Computed values

DFT (PBE) predicts that high quartz (silicon dioxide) (+0.5% [1-100] uniaxial strain) has a strain energy Es of 0.129 meV per atom and a uniaxial tensile stress (negative in compression) of 0.624 GPa.